Relaxed structures from a DFT study of these cases:
- an O vacancy with added NH near the interface of amorphous SiO2 on amorphous InGaZnO4
- an O vacancy near the interface of amorphous SiO2 on amorphous InGaZnO4

They can include metastable forms and reference structures, such as a clean host or a free molecule. Learned potentials proposed many of the starting structures, and made any amorphous part.

A periodic cell (Ga20HIn20NO149Si35Zn20, charge +4, net moment 2 μB), relaxed in r2SCAN:
246
Lattice="11 0 0 0 11 0 0 0 26.3236" pbc="T T T"
O 6.88 4.504 0.021
Si 9.429 10.101 0.136
O 4.753 10.221 0.139
O 7.774 10.063 0.289
O 6.767 1.853 0.412
Zn 8.824 2.093 0.426
O 10.021 0.569 0.549
Zn 0.497 5.758 0.491
O 1.671 7.38 0.504
O 2.028 2.368 0.68
O 4.656 3.654 0.661
O 2.024 10.257 0.74
Ga 6.291 0.11 0.758
O 9.583 6.009 0.914
In 5.464 5.754 1.063
O 6.619 7.516 1.127
O 10.141 9.042 1.147
In 0.922 0.8 1.597
In 8.638 7.628 1.624
Ga 1.106 8.651 1.843
Zn 2.939 3.675 1.914
O 9.136 3.225 1.974
O 1.111 4.709 2.121
O 6.097 10.809 2.539
O 4.164 5.511 2.666
Zn 4.593 9.504 2.737
Ga 10.729 3.63 2.753
O 2.784 8.573 2.857
O 0.14 7.431 2.987
Zn 7.846 2.454 3.099
O 0.665 10.24 3.121
O 0.521 2.038 3.23
O 6.039 2.825 3.27
O 8.186 8.588 3.422
O 3.573 0.058 3.476
O 6.777 5.498 3.624
O 3.424 3.078 3.726
Ga 5.152 4.374 3.802
Zn 0.95 5.873 3.783
Zn 3.646 7.074 3.796
Zn 7.555 10.356 3.799
O 8.592 0.99 4.106
In 5.129 1.198 4.112
Ga 2.236 10.025 4.136
O 5.136 8.306 4.326
O 10.368 4.518 4.39
Zn 6.796 7.356 4.356
In 10.009 8.277 4.47
In 10.656 0.741 4.665
In 8.312 4.843 4.91
O 2.387 6.237 5.054
Ga 2.631 2.273 5.169
O 6.387 10.944 5.345
O 1.721 0.676 5.436
O 8.452 6.885 5.418
O 4.788 4.821 5.587
O 10.124 9.954 5.584
O 2.365 9.059 5.704
O 7.272 3.276 5.784
O 4.319 1.957 6.009
O 10.983 7.151 6.027
Zn 5.271 9.36 6.012
In 7.893 1.282 6.283
O 10.028 1.97 6.309
Zn 10.845 3.75 6.25
O 1.845 3.547 6.379
Ga 3.103 5.036 6.377
Ga 1.688 7.538 6.533
Ga 5.654 3.642 6.79
Ga 9.473 6.74 6.976
O 9.384 4.891 7.092
O 6.436 8.137 7.063
In 2.136 10.52 7.267
Zn 10.116 9.826 7.481
O 4.313 10.265 7.496
O 2.312 6.152 7.645
Ga 4.592 1.079 7.729
O 6.214 1.986 7.743
O 8.311 10.781 7.728
O 3.996 4.013 7.926
O 6.543 4.965 7.927
Ga 7.576 9.138 8.035
O 9.204 8.104 8.178
O 1.49 8.622 8.216
O 0.367 0.006 8.317
Zn 10.342 1.629 8.263
Zn 5.845 6.76 8.337
O 2.805 1.338 8.353
Ga 2.349 3.141 8.423
Ga 8.154 4.19 8.398
O 8.607 2.445 8.723
O 0.505 3.258 8.863
O 4.452 7.814 9.127
In 2.533 7.199 9.444
Ga 6.907 1.702 9.527
O 5.133 0.779 9.72
Zn 4.923 4.235 9.746
In 4.892 9.686 9.745
O 9.067 5.104 9.802
O 6.993 9.264 9.785
H 9.639 7.906 9.883
Zn 0.911 9.784 9.929
O 3.163 3.194 10.235
Ga 10.544 4.017 10.235
O 6.596 3.411 10.297
O 6.382 6.378 10.426
O 3.689 5.774 10.629
O 2.865 10.143 10.57
In 3.134 1.196 10.716
Ga 8.147 6.415 10.696
O 9.384 7.801 10.837
O 10.392 10.705 10.782
O 7.662 0.943 11.073
O 1.449 8.11 11.056
In 8.447 10.004 11.087
O 0.633 5.094 11.292
O 9.85 2.849 11.533
Zn 2.538 4.458 11.485
Ga 4.975 6.715 11.587
Ga 10.655 1.162 11.907
O 1.419 1.696 12.031
O 4.855 8.538 12.042
In 7.699 2.811 12.06
In 0.357 6.993 12.377
N 8.076 6.056 12.62
In 2.833 9.219 12.628
O 3.788 0.605 12.663
O 7.65 9.411 12.948
O 5.764 2.651 12.956
O 7.699 4.938 12.984
Zn 0.361 4.036 13.055
O 4.599 5.769 13.227
O 9.891 0.108 13.329
O 2.352 4.476 13.433
Si 4.983 1.308 13.513
O 2.269 7.165 13.477
O 10.383 8.471 13.526
Ga 5.809 9.17 13.617
O 10.441 5.639 13.712
O 6.024 0.113 13.83
Zn 8.521 7.906 13.812
O 1.353 10.297 13.759
Si 3.099 5.859 13.934
Zn 7.948 0.228 13.98
O 8.315 2.158 14.037
In 2.001 1.467 14.1
O 10.985 2.524 14.102
Si 10.792 9.948 14.075
O 4.089 9.268 14.507
In 5.157 3.935 14.616
O 6.586 7.714 14.556
O 4.135 2.075 14.691
Si 9.605 2.553 14.973
Si 9.889 5.524 15.24
O 6.531 5.09 15.429
O 8.675 6.622 15.437
O 9.326 4.05 15.511
O 3.491 5.62 15.514
O 10.297 10.01 15.623
Si 6.998 6.582 15.663
O 1.773 1.757 16.067
Si 4.075 9.598 16.123
O 9.759 1.539 16.209
O 0.134 5.816 16.187
O 5.404 10.473 16.364
O 7.901 10.805 16.405
Si 9.518 0.008 16.649
O 2.774 10.409 16.595
O 4.453 3.733 16.888
O 4.265 8.27 17.004
Si 3.563 5.105 17.086
O 6.661 7.118 17.132
Si 2.396 0.874 17.242
Si 6.527 0.166 17.258
O 6.252 1.774 17.271
O 2.083 4.841 17.637
Si 0.595 5.509 17.701
Si 4.942 2.516 17.908
Si 5.276 7.405 17.929
O 3.734 1.467 17.966
O 4.425 6.028 18.078
O 9.93 10.716 18.159
O 1.324 0.736 18.429
O 0.66 6.969 18.366
O 10.558 4.534 18.453
O 6.551 10.589 18.762
Si 10.879 0.645 19.118
O 10.071 2.043 19.228
O 5.348 3.164 19.323
O 5.776 8.107 19.294
O 2.675 8.085 19.649
Si 10.329 3.55 19.727
Si 1.234 7.357 19.813
Si 5.92 9.622 19.91
O 4.391 9.99 20.302
O 3.145 3.971 20.403
O 0.669 3.489 20.61
Si 4.729 3.869 20.644
O 0.233 8.37 20.562
O 0.093 10.995 20.564
O 9.105 4.099 20.657
O 1.416 6.001 20.658
O 5.266 5.391 20.842
Si 3.385 8.867 20.888
Si 1.799 4.503 21.097
O 6.761 9.741 21.271
Si 0.633 9.718 21.381
O 2.227 9.671 21.678
O 4.113 7.715 21.793
O 5.021 3.002 21.973
Si 5.031 6.409 22.083
Si 8.845 3.964 22.248
O 6.499 6.932 22.48
O 7.565 3.047 22.554
O 1.948 4.53 22.7
O 10.923 9.751 22.808
Si 6.815 10.375 22.782
O 6.115 0.829 22.857
O 10.209 3.407 22.915
O 8.922 8.045 22.898
Si 6.135 2.427 22.991
O 8.594 5.4 23.031
O 8.402 10.624 23.063
O 4.373 5.512 23.295
Si 7.892 6.868 23.252
Si 9.48 9.485 23.42
Si 2.949 4.96 23.877
O 6.169 9.409 23.89
O 5.775 2.856 24.529
Si 10.609 3.364 24.48
O 0.762 2.251 24.721
O 2.356 6.249 24.681
O 3.014 3.615 24.818
O 7.625 6.889 24.868
O 9.744 9.518 25.009
O 3.001 0.82 25.145
O 2.943 8.976 25.051
O 9.145 3.064 25.184
O 10.922 4.82 25.154
Si 2.255 2.281 25.378
In 8.718 5.162 25.586
In 6.122 8.356 25.585
Si 2.832 7.452 25.656
Si 3.174 10.367 25.89
Si 5.937 3.174 26.107
O 4.379 7.115 26.105

A periodic cell (Ga20HIn20NO149Si35Zn20, charge +5, net moment 1 μB), relaxed in r2SCAN:
246
Lattice="11 0 0 0 11 0 0 0 26.3236" pbc="T T T"
O 6.843 4.529 0.053
Si 9.411 10.096 0.125
O 4.717 10.243 0.158
Zn 8.794 2.077 0.335
O 7.761 10.061 0.292
O 6.728 1.872 0.433
Zn 0.464 5.809 0.417
O 9.995 0.576 0.493
O 1.622 7.427 0.493
O 2.017 2.396 0.623
O 4.617 3.682 0.659
O 1.997 10.289 0.694
Ga 6.274 0.105 0.758
O 9.563 6.05 0.921
In 5.391 5.77 1.083
O 6.542 7.532 1.114
O 10.107 9.059 1.175
In 0.89 0.844 1.5
In 8.557 7.661 1.569
O 9.074 3.284 1.849
Ga 1.055 8.699 1.828
Zn 2.891 3.675 1.875
O 1.057 4.723 2.045
O 6.117 10.803 2.549
Ga 10.647 3.665 2.671
O 4.068 5.568 2.686
Zn 4.581 9.519 2.696
O 2.75 8.623 2.817
Zn 7.731 2.506 2.909
O 0.653 10.317 3.037
O 0.474 2.088 3.126
O 0.166 7.466 3.06
O 5.947 2.866 3.282
O 8.106 8.532 3.409
O 3.612 0.062 3.553
O 6.679 5.476 3.637
O 3.325 3.186 3.733
Zn 0.988 5.84 3.652
Ga 5.016 4.394 3.824
Zn 3.521 7.122 3.82
Zn 7.657 10.378 3.794
O 8.521 1.13 3.993
In 5.2 1.175 4.137
Ga 2.19 10.065 4.076
Zn 6.735 7.333 4.304
O 5.067 8.292 4.28
O 10.3 4.489 4.353
In 10.588 0.778 4.504
In 9.919 8.189 4.481
In 8.226 4.733 4.849
Ga 2.611 2.263 5.135
O 2.202 6.272 5.114
O 9.76 10.039 5.277
O 6.449 10.948 5.349
O 1.652 0.699 5.371
O 8.479 6.769 5.38
O 4.697 4.86 5.635
O 2.074 9.056 5.609
O 7.185 3.24 5.841
Zn 5.249 9.405 5.888
O 4.298 1.968 6.01
Zn 10.796 3.642 6.179
In 7.903 1.249 6.312
O 10.009 1.857 6.289
O 1.786 3.496 6.375
Ga 2.978 5.013 6.386
Ga 1.585 7.566 6.619
O 10.701 7.717 6.56
Ga 5.54 3.564 6.783
O 6.375 8.154 6.896
Ga 9.323 6.573 7.02
O 9.35 4.741 7.071
Zn 10.121 9.803 7.124
In 2.139 10.514 7.173
O 4.27 10.216 7.355
Ga 4.566 0.975 7.731
O 2.174 6.097 7.673
O 8.367 10.546 7.676
O 6.152 1.903 7.769
O 3.919 3.986 7.94
O 6.47 4.879 8.011
Zn 5.807 6.684 7.975
Ga 7.469 9.025 8.054
O 1.85 8.649 8.227
O 0.309 10.828 8.19
Zn 10.351 1.512 8.266
O 2.781 1.253 8.386
Ga 8.115 4.057 8.432
O 8.481 7.392 8.433
Ga 2.329 3.064 8.455
O 8.547 2.273 8.629
O 0.499 3.11 8.906
O 4.682 7.632 9.248
In 2.657 7.103 9.449
Ga 6.856 1.597 9.532
O 5.095 0.619 9.71
Zn 4.933 4.154 9.733
O 9.079 4.979 9.804
O 7.03 9.222 9.835
Zn 0.942 9.669 9.83
In 4.93 9.545 9.956
Ga 8.33 6.661 10.141
O 3.188 3.104 10.262
O 6.615 3.324 10.269
Ga 10.586 3.968 10.256
H 10.31 7.915 10.541
In 3.135 1.085 10.727
O 3.839 5.692 10.687
O 1.101 7.82 10.693
O 2.828 9.967 10.711
O 10.487 10.701 10.741
O 9.459 7.841 11.038
O 7.637 0.866 11.067
O 6.8 6.382 11.081
In 8.541 9.985 11.086
O 0.702 4.986 11.33
O 9.893 2.754 11.517
Zn 2.621 4.388 11.528
Ga 5.091 6.688 11.664
Ga 10.76 1.113 11.91
In 7.758 2.736 12.026
O 1.522 1.628 12.121
O 4.939 8.545 12.083
In 0.474 6.956 12.43
N 8.061 5.903 12.522
O 3.984 0.474 12.579
In 2.997 9.369 12.816
O 7.712 4.862 12.946
O 5.84 2.625 12.988
O 7.757 9.454 12.985
Zn 0.391 4.045 13.07
O 10.001 0.092 13.337
O 4.666 5.751 13.288
O 2.399 7.236 13.38
Si 5.053 1.27 13.503
O 2.373 4.552 13.471
O 10.528 8.458 13.597
O 10.404 5.648 13.68
Ga 5.928 9.191 13.658
Zn 8.629 7.913 13.774
O 6.109 0.119 13.93
O 1.443 10.335 13.902
Zn 8.046 0.225 14.028
O 8.39 2.149 14.032
Si 3.165 5.91 13.957
O 0.041 2.566 14.148
Si 10.874 9.949 14.141
In 1.985 1.523 14.233
O 6.655 7.674 14.477
O 4.106 2.05 14.604
In 5.203 3.909 14.636
O 4.202 9.279 14.591
Si 9.645 2.57 14.998
Si 9.916 5.536 15.239
O 6.565 5.092 15.444
O 8.711 6.639 15.419
O 9.341 4.068 15.514
O 3.493 5.74 15.548
Si 7.033 6.59 15.643
O 10.308 10.022 15.66
O 0.191 5.827 16.145
O 9.818 1.556 16.227
O 1.806 1.853 16.192
Si 4.129 9.648 16.204
O 5.453 10.513 16.449
O 7.941 10.855 16.461
O 2.823 10.487 16.609
Si 9.558 0.034 16.695
O 4.457 3.764 16.854
Si 3.597 5.166 17.094
O 6.681 7.186 17.084
O 4.273 8.32 17.083
Si 6.577 0.229 17.322
Si 2.44 0.924 17.327
O 6.287 1.838 17.29
O 2.122 4.909 17.659
Si 0.625 5.559 17.684
Si 4.976 2.581 17.925
Si 5.329 7.442 17.946
O 3.787 1.516 18.027
O 4.502 6.048 18.085
O 9.988 10.74 18.195
O 0.658 7.029 18.33
O 10.573 4.584 18.416
O 1.386 0.73 18.519
O 6.604 10.664 18.828
Si 10.913 0.688 19.16
O 10.106 2.089 19.191
O 5.371 3.267 19.319
O 5.856 8.147 19.298
O 2.673 8.131 19.633
Si 10.342 3.6 19.693
Si 1.222 7.422 19.785
Si 5.954 9.659 19.936
O 4.411 10.014 20.282
O 3.159 4.068 20.4
O 0.228 8.45 20.525
O 0.072 0.074 20.628
O 0.683 3.543 20.573
O 9.103 4.135 20.61
O 1.384 6.064 20.633
Si 4.738 3.942 20.653
O 5.299 5.45 20.87
Si 3.382 8.914 20.872
Si 1.792 4.574 21.074
O 6.766 9.763 21.314
Si 0.63 9.769 21.39
O 2.229 9.726 21.662
O 4.098 7.762 21.785
O 5.006 3.047 21.97
Si 5.018 6.467 22.1
Si 8.83 4.002 22.201
O 7.551 3.083 22.512
O 6.464 7.006 22.547
O 1.916 4.592 22.679
O 10.926 9.755 22.823
Si 6.813 10.416 22.815
O 6.119 0.873 22.855
O 10.196 3.445 22.865
O 8.909 8.068 22.889
Si 6.13 2.47 22.979
O 8.568 5.431 22.983
O 8.401 10.645 23.117
O 4.339 5.57 23.299
Si 7.888 6.889 23.255
Si 9.48 9.491 23.429
Si 2.918 5.001 23.86
O 6.133 9.486 23.934
Si 10.578 3.391 24.43
O 5.782 2.895 24.527
O 0.738 2.284 24.681
O 2.303 6.264 24.692
O 3.003 3.639 24.774
O 7.638 6.902 24.879
O 2.934 8.995 25.027
O 9.747 9.475 25.021
O 2.987 0.842 25.099
O 9.105 3.081 25.12
O 10.869 4.842 25.13
Si 2.24 2.304 25.32
In 6.069 8.333 25.549
In 8.685 5.159 25.612
Si 2.789 7.48 25.646
Si 3.157 10.393 25.858
Si 5.907 3.201 26.11
O 4.329 7.12 26.099

A periodic cell (Ga20HIn20NO149Si35Zn20, charge +6), relaxed in r2SCAN:
246
Lattice="11 0 0 0 11 0 0 0 26.3236" pbc="T T T"
O 6.856 4.524 0.047
Si 9.452 10.095 0.114
O 4.72 10.233 0.207
Zn 8.834 2.051 0.28
O 7.807 10.056 0.322
Zn 0.478 5.81 0.394
O 10.041 0.572 0.477
O 6.765 1.868 0.472
O 1.646 7.413 0.486
O 2.026 2.391 0.615
O 4.659 3.646 0.707
O 1.999 10.274 0.69
Ga 6.307 0.085 0.752
O 9.577 6.05 0.915
In 5.414 5.758 1.097
O 6.538 7.54 1.105
O 10.154 9.053 1.156
In 0.918 0.843 1.508
In 8.563 7.684 1.499
O 9.1 3.274 1.788
Ga 1.078 8.7 1.8
Zn 2.9 3.667 1.861
O 1.076 4.717 2.03
Ga 10.656 3.666 2.638
Zn 4.577 9.548 2.634
O 6.137 10.835 2.554
O 4.064 5.567 2.687
Zn 7.755 2.486 2.824
O 2.766 8.635 2.802
O 0.206 7.471 3.045
O 0.652 10.319 3.048
O 0.487 2.098 3.125
O 8.13 8.56 3.351
O 3.602 0.088 3.507
O 6.083 2.902 3.532
O 6.665 5.504 3.572
Zn 1.028 5.848 3.615
O 3.382 3.152 3.713
Ga 5.003 4.399 3.832
Zn 3.54 7.143 3.806
Zn 7.675 10.398 3.798
O 8.519 1.173 4.016
In 5.197 1.165 4.129
Ga 2.204 10.071 4.062
Zn 6.749 7.368 4.192
O 10.27 4.478 4.312
O 5.086 8.321 4.251
In 9.939 8.226 4.42
In 10.596 0.79 4.501
In 8.206 4.755 4.757
Ga 2.634 2.259 5.128
O 2.223 6.267 5.095
O 8.474 6.789 5.332
O 9.714 10.059 5.255
O 1.662 0.702 5.365
O 6.459 10.953 5.354
O 4.719 4.855 5.65
O 2.123 9.063 5.598
Zn 5.245 9.402 5.873
O 4.317 1.973 6.017
O 7.349 3.417 6.138
Zn 10.811 3.643 6.116
In 7.905 1.261 6.294
O 10.013 1.862 6.296
O 1.792 3.497 6.348
Ga 2.986 5.008 6.376
O 10.738 7.768 6.502
Ga 1.618 7.578 6.592
Ga 5.516 3.572 6.831
Ga 9.369 6.622 6.942
O 6.285 8.178 7.006
O 9.509 4.817 7.073
Zn 10.105 9.815 7.097
In 2.139 10.516 7.168
O 4.264 10.213 7.331
Ga 4.571 0.957 7.74
O 2.228 6.126 7.651
O 8.354 10.569 7.681
O 6.15 1.91 7.777
O 3.892 3.969 7.945
Zn 5.792 6.686 8.036
O 6.421 4.894 8.141
Ga 7.455 9.06 8.074
Ga 8.139 4.052 8.153
O 1.888 8.646 8.228
O 0.299 10.805 8.185
Zn 10.34 1.498 8.266
O 2.775 1.237 8.379
O 8.517 7.434 8.365
Ga 2.302 3.039 8.452
O 8.554 2.318 8.662
O 0.476 3.083 8.913
Ga 6.872 1.633 9.536
In 2.634 7.098 9.455
O 4.763 7.564 9.536
O 5.095 0.605 9.7
Zn 4.885 4.096 9.758
O 8.987 4.947 9.75
Zn 0.939 9.665 9.827
O 7.074 9.152 9.884
Ga 8.412 6.667 10.027
In 4.978 9.571 10.058
Ga 10.496 3.95 10.215
O 3.14 3.067 10.256
O 6.496 3.255 10.402
H 10.349 7.884 10.581
In 3.111 1.064 10.733
O 3.735 5.625 10.66
O 1.058 7.805 10.682
O 2.814 9.947 10.733
O 10.492 10.698 10.757
O 9.469 7.793 11.042
O 7.634 0.837 11.055
In 8.559 9.972 11.136
O 6.901 6.393 11.241
O 0.621 4.977 11.297
O 9.848 2.766 11.546
Zn 2.523 4.329 11.515
Ga 4.962 6.742 11.532
Ga 10.746 1.123 11.916
O 1.505 1.639 12.146
In 7.701 2.678 12.064
O 4.952 8.572 12.108
In 0.466 6.94 12.442
O 4.019 0.452 12.55
N 7.717 6.117 12.489
In 2.987 9.393 12.849
O 7.552 5.053 12.909
Zn 0.295 4.039 13.02
O 7.766 9.476 13.043
O 5.819 2.623 13.077
O 4.646 5.81 13.197
O 9.998 0.116 13.356
O 2.328 4.583 13.443
O 2.379 7.261 13.39
Si 5.024 1.254 13.533
O 10.556 8.486 13.592
O 10.319 5.653 13.652
Ga 5.919 9.198 13.689
Si 3.167 5.918 13.907
Zn 8.677 8.016 13.917
O 1.448 10.372 13.934
O 6.092 0.121 13.976
O 8.375 2.164 14.049
Zn 8.031 0.235 14.116
O 0.022 2.609 14.181
Si 10.882 9.977 14.152
In 1.929 1.554 14.28
O 6.647 7.669 14.48
O 4.035 2.014 14.611
O 4.192 9.284 14.611
In 5.113 3.89 14.684
Si 9.624 2.59 15.024
Si 9.89 5.539 15.229
O 6.587 5.069 15.3
O 8.691 6.651 15.435
O 9.308 4.082 15.542
O 3.558 5.66 15.494
Si 7.01 6.562 15.627
O 10.293 10.019 15.664
O 0.175 5.843 16.116
O 9.801 1.556 16.234
O 1.773 1.853 16.247
Si 4.114 9.639 16.228
O 5.456 10.473 16.488
O 7.938 10.848 16.454
O 2.819 10.489 16.634
Si 9.556 0.033 16.709
O 4.477 3.747 16.871
Si 3.585 5.139 17.082
O 6.626 7.097 17.076
O 4.245 8.288 17.074
Si 6.58 0.207 17.343
O 6.283 1.814 17.307
Si 2.43 0.918 17.364
O 2.099 4.878 17.592
Si 0.612 5.554 17.654
Si 4.983 2.563 17.956
Si 5.291 7.415 17.952
O 3.782 1.515 18.053
O 4.45 6.029 18.096
O 9.984 10.737 18.204
O 0.682 7.014 18.315
O 10.562 4.583 18.389
O 1.389 0.702 18.562
O 6.639 10.644 18.846
Si 10.905 0.683 19.181
O 10.108 2.089 19.183
O 5.388 3.26 19.338
O 5.855 8.133 19.28
O 2.688 8.122 19.624
Si 10.343 3.604 19.676
Si 1.235 7.416 19.774
Si 5.963 9.638 19.94
O 4.421 10.008 20.266
O 3.174 4.079 20.396
O 0.694 3.55 20.541
O 0.239 8.453 20.497
O 0.042 0.072 20.65
O 9.106 4.137 20.596
O 1.393 6.067 20.638
Si 4.751 3.947 20.666
O 5.32 5.455 20.875
Si 3.387 8.915 20.863
Si 1.799 4.572 21.067
O 6.759 9.721 21.329
Si 0.632 9.761 21.382
O 2.233 9.732 21.642
O 4.108 7.768 21.781
O 5.01 3.059 21.991
Si 5.022 6.471 22.103
Si 8.838 3.997 22.186
O 7.562 3.077 22.508
O 6.455 7.012 22.588
O 1.921 4.566 22.675
O 6.13 0.868 22.825
O 10.215 3.448 22.838
O 10.943 9.723 22.821
Si 6.823 10.41 22.813
O 8.912 8.058 22.879
Si 6.143 2.462 22.978
O 8.57 5.422 22.975
O 8.414 10.635 23.102
O 4.337 5.567 23.293
Si 7.899 6.878 23.256
Si 9.49 9.479 23.416
Si 2.921 4.989 23.852
O 6.142 9.525 23.973
Si 10.598 3.385 24.402
O 5.808 2.856 24.543
O 0.76 2.28 24.66
O 2.3 6.257 24.677
O 3.025 3.636 24.782
O 7.667 6.894 24.886
O 2.971 8.983 25.034
O 9.752 9.464 25.01
O 3.007 0.831 25.107
O 9.118 3.071 25.079
O 10.88 4.83 25.12
Si 2.256 2.296 25.311
In 6.059 8.284 25.514
In 8.706 5.138 25.607
Si 2.805 7.461 25.634
Si 3.173 10.383 25.866
Si 5.932 3.184 26.119
O 4.342 7.077 26.083

A periodic cell (Ga20HIn20NO149Si35Zn20, charge +4), relaxed in r2SCAN:
246
Lattice="11 0 0 0 11 0 0 0 26.3236" pbc="T T T"
O 6.843 4.499 0.045
Si 9.402 10.071 0.139
O 4.739 10.228 0.125
O 7.749 10.033 0.283
O 6.717 1.838 0.413
Zn 8.78 2.067 0.381
Zn 0.462 5.779 0.436
O 9.982 0.553 0.51
O 1.621 7.407 0.502
O 2.01 2.365 0.618
O 4.608 3.66 0.637
O 2.022 10.271 0.699
Ga 6.272 0.083 0.791
O 9.559 6.021 0.915
In 5.386 5.743 1.066
O 6.539 7.505 1.12
O 10.092 9.03 1.187
In 0.89 0.807 1.504
In 8.553 7.624 1.579
O 9.053 3.249 1.904
Zn 2.885 3.634 1.875
Ga 1.075 8.661 1.863
O 1.046 4.682 2.049
O 6.144 10.724 2.572
Ga 10.639 3.629 2.704
O 4.102 5.534 2.688
O 2.787 8.572 2.835
Zn 4.622 9.453 2.785
Zn 7.728 2.48 3.003
O 0.688 10.269 3.026
O 0.461 2.041 3.131
O 0.179 7.419 3.071
O 5.901 2.77 3.221
O 8.099 8.448 3.431
O 3.639 0.025 3.563
O 3.289 3.171 3.727
O 6.718 5.384 3.666
Zn 0.996 5.785 3.672
Ga 5.031 4.318 3.805
Zn 7.685 10.298 3.842
Zn 3.551 7.071 3.853
O 8.523 1.056 4.015
Ga 2.214 10.034 4.088
In 5.25 1.094 4.19
Zn 6.729 7.233 4.333
O 10.323 4.466 4.381
O 5.091 8.232 4.374
In 10.591 0.731 4.525
In 9.906 8.086 4.506
In 8.25 4.698 4.951
Ga 2.618 2.214 5.121
O 2.221 6.23 5.117
O 9.809 9.962 5.255
O 1.661 0.646 5.364
O 6.469 10.845 5.402
O 8.44 6.75 5.459
O 4.695 4.78 5.598
O 2.138 9.013 5.617
O 7.161 3.121 5.741
O 4.29 1.891 5.994
Zn 5.313 9.293 6.035
Zn 10.806 3.599 6.235
O 10.021 1.809 6.305
In 7.916 1.186 6.371
O 1.803 3.451 6.377
Ga 3.009 4.97 6.387
Ga 1.595 7.516 6.606
O 10.707 7.635 6.553
Ga 5.595 3.568 6.776
O 9.329 4.69 7.067
Ga 9.297 6.537 7.109
O 6.324 8.056 7.147
Zn 10.166 9.703 7.109
In 2.165 10.468 7.182
O 4.312 10.189 7.491
Ga 4.555 0.999 7.736
O 2.154 6.031 7.667
O 8.436 10.459 7.658
O 6.17 1.873 7.761
O 3.951 3.936 7.92
O 6.538 4.858 7.889
Ga 7.533 8.964 8.145
O 1.829 8.601 8.2
O 0.326 10.776 8.171
Zn 10.34 1.436 8.306
O 2.763 1.233 8.355
Ga 2.322 3.043 8.412
Zn 5.927 6.66 8.445
Ga 8.08 4.005 8.502
O 8.539 2.207 8.627
O 8.577 7.377 8.56
O 0.495 3.076 8.88
In 2.535 7.053 9.456
O 4.522 7.692 9.462
Ga 6.833 1.598 9.569
Zn 4.894 4.145 9.736
O 5.056 0.731 9.752
O 9.125 4.928 9.775
O 6.966 9.405 9.833
Zn 0.915 9.712 9.837
In 4.858 9.651 9.854
O 3.141 3.108 10.229
O 6.639 3.382 10.183
Ga 10.634 3.964 10.237
Ga 8.378 6.549 10.345
O 6.552 6.389 10.457
H 10.257 8.031 10.521
O 3.754 5.644 10.622
In 3.088 1.125 10.748
O 1.04 7.873 10.688
O 2.765 10.04 10.708
O 10.455 10.825 10.683
O 9.416 7.989 11.03
O 7.632 0.972 11.141
In 8.515 10.069 11.074
O 0.704 5.034 11.303
Ga 5.026 6.813 11.413
O 9.919 2.819 11.539
Zn 2.598 4.375 11.527
Ga 10.745 1.167 11.919
In 7.77 2.908 12.008
O 1.502 1.703 12.139
O 4.933 8.62 12.072
N 8.248 6.095 12.387
In 0.47 7.014 12.44
O 3.952 0.536 12.596
O 7.819 5.051 12.85
In 3.003 9.416 12.805
O 5.827 2.695 12.93
O 7.735 9.503 12.966
Zn 0.389 4.07 13.053
O 4.672 5.835 13.152
O 9.989 0.124 13.316
O 2.382 4.606 13.45
O 2.398 7.295 13.357
Si 5.048 1.341 13.484
Zn 8.555 7.825 13.561
O 10.492 8.487 13.593
Ga 5.92 9.237 13.638
O 10.427 5.675 13.672
O 6.093 0.188 13.925
Zn 8.026 0.304 13.903
Si 3.203 5.969 13.879
O 1.422 10.368 13.878
O 8.388 2.223 14.004
Si 10.851 9.972 14.127
In 1.986 1.553 14.237
O 0.042 2.608 14.168
In 5.2 4.01 14.548
O 6.614 7.725 14.47
O 4.108 2.142 14.577
O 4.192 9.342 14.588
Si 9.632 2.619 14.994
Si 9.896 5.589 15.224
O 6.545 5.148 15.435
O 8.699 6.684 15.395
O 9.336 4.117 15.513
O 3.558 5.765 15.476
Si 7.032 6.647 15.612
O 10.321 10.079 15.653
O 0.166 5.88 16.142
O 9.778 1.601 16.224
O 1.808 1.883 16.197
Si 4.127 9.692 16.198
O 5.445 10.56 16.458
O 7.94 10.862 16.504
O 2.818 10.52 16.623
Si 9.551 0.069 16.686
O 4.471 3.795 16.834
Si 3.621 5.199 17.036
O 6.689 7.231 17.069
O 4.27 8.359 17.072
Si 6.578 0.258 17.332
Si 2.448 0.962 17.332
O 6.305 1.869 17.298
O 2.136 4.952 17.586
Si 0.635 5.585 17.659
Si 4.988 2.622 17.901
Si 5.333 7.476 17.919
O 3.799 1.556 18.02
O 4.503 6.082 18.049
O 10.018 10.772 18.178
O 0.675 7.043 18.335
O 10.608 4.599 18.417
O 1.407 0.785 18.54
O 6.58 10.698 18.844
Si 10.925 0.712 19.157
O 10.106 2.108 19.203
O 5.381 3.302 19.304
O 5.843 8.169 19.288
Si 10.352 3.62 19.692
O 2.683 8.141 19.652
Si 1.233 7.429 19.79
Si 5.949 9.673 19.938
O 4.413 10.025 20.32
O 3.157 4.065 20.392
O 0.233 8.453 20.53
O 0.078 0.08 20.621
O 0.684 3.551 20.586
Si 4.738 3.95 20.64
O 9.117 4.159 20.617
O 1.393 6.071 20.639
O 5.282 5.462 20.872
Si 3.384 8.92 20.896
Si 1.798 4.579 21.074
O 6.779 9.756 21.31
Si 0.627 9.776 21.39
O 2.224 9.729 21.679
O 4.096 7.766 21.812
O 5.012 3.046 21.953
Si 5.014 6.467 22.113
Si 8.834 4 22.204
O 7.553 3.079 22.5
O 6.469 6.99 22.546
O 1.924 4.592 22.678
O 6.119 0.865 22.842
O 10.916 9.761 22.82
Si 6.811 10.404 22.812
O 10.188 3.426 22.878
O 8.912 8.059 22.9
Si 6.13 2.463 22.965
O 8.569 5.421 23.006
O 8.396 10.637 23.13
O 4.342 5.561 23.311
Si 7.886 6.884 23.269
Si 9.478 9.486 23.439
Si 2.92 4.987 23.867
O 6.132 9.461 23.919
Si 10.574 3.363 24.443
O 5.781 2.886 24.511
O 0.738 2.255 24.673
O 2.302 6.246 24.704
O 2.997 3.616 24.768
O 7.632 6.895 24.89
O 2.933 8.976 25.027
O 9.755 9.466 25.029
O 2.992 0.822 25.091
O 9.111 3.049 25.146
O 10.873 4.815 25.135
Si 2.238 2.279 25.317
In 8.682 5.138 25.605
In 6.07 8.348 25.57
Si 2.789 7.465 25.655
Si 3.169 10.376 25.857
Si 5.904 3.171 26.1
O 4.33 7.109 26.099
